DFT results

## BaV2SiO8 in P-3
HSE06 results
computed band-gap energy: 4.9 eV

## Ta3WRu in Cmcm
r2SCAN results
computed band-gap energy: 0.0 eV

## InPd₄Ca₂Si₃ in P4̄m2
r2SCAN results
computed band-gap energy: 0.0 eV

## K2Mo9S11 in R-3c
HSE06 results
computed band-gap energy: 0.0 eV